FePd$_2$Au (110) surface (P4/mmm, No. 123), film thickness 5.9 Å by r2SCAN meta-GGA → workfunction 4.82 eV
RuCo$_2$Al (110) surface (Fm$\bar{3}$m, No. 225), film thickness 6.1 Å by TASK (remark: doubtful) → workfunction 4.46 eV